Calculated properties

Q: What does PET-OMat-S (machine-learned potential) give for HfVO4 (space group Pmc21)?
A: The elastic Debye temperature θ_D is 296.6 K.

Task: estimate the DFT-PBE result for Sc2BiAlO6 (space group #148).
Answer: elastic Debye temperature θ_D 505.7 K

Q: What does MACE-MPA-0 (machine-learned potential) give for ScLaBiFeO6 (space group #146) (remark: not the ground state)?
A: The elastic Debye temperature θ_D is 390.8 K.

Q: What does SevenNet-l3i5 (machine-learned potential) give for HfZrGeSiO8 (space group #82)?
A: The elastic Debye temperature θ_D is 546.8 K.

Task: estimate the PET-OMat-S (machine-learned potential) result for zinc-blende GeC (space group #216).
Answer: elastic Debye temperature θ_D 706.2 K

Q: What does PET-OMAD-S (machine-learned potential) give for Ag4BrCl3 (space group Pm-3m)?
A: The elastic Debye temperature θ_D is 146.6 K.

Q: What does MACE-MPA-0 (machine-learned potential) give for In4N3Br3 (space group #8)?
A: The elastic Debye temperature θ_D is 169.9 K.

Task: estimate the SevenNet-0 (machine-learned potential) result for HfTaTiRuO8 (space group #2).
Answer: elastic Debye temperature θ_D 456.3 K